According to rev-vdW-DF2, As1 Se1 Zr1 (Immm, no. 71) has a volume of 20 Å³ per atom.